Computed values

Task: estimate the HSE06 ΔSCF on r²SCAN+rVV10 geometries result for a W atom (in C10H24N3W; bonded to 3 N, and to 3 O of the surface) of the adsorbed product of the step O-H* + W(NtBu)2(NMe2)2 → O-W(NtBu)2(NMe2)* + HNMe2 on hydroxyl-terminated α-Al2O3(0001) at a bridging OH coverage of 15.3 nm⁻² (adsorbed at a surface density of 0.73 × 10¹⁴ per cm²) (remark: not checked against measurements; the product may have lower forms; less sure for a transition metal in a compound).
Answer: core-level W 4f7/2 binding-energy shift (relative to W bonded to 4 N in gaseous W(NtBu)2(NMe2)2) -0.98 eV

Task: estimate the harmonic transition-state theory on optB88-vdW//rev-vdW-DF2 result for the reaction IrCp(CO)2* → Ir(cyclo[CCHCHCHCH])(CO)2* + H* on Ir(111) precovered with 1.9 (Cp) per nm² (1.61 nm² cell) (remark: the same calculation in rev-vdW-DF2 missed its lab check on clean surfaces' barriers; an adsorbate's ring lies on the surface, and has nearly left its metal; the layer has a lower arrangement that the search missed; may be too fast, as any rise to the separated fragments isn't counted).
Answer: log10 of the forward rate constant in s⁻¹ at 200 °C 7.2, log10 of the forward rate constant in s⁻¹ at 300 °C 8.4 and log10 of the forward rate constant in s⁻¹ at 400 °C 9.1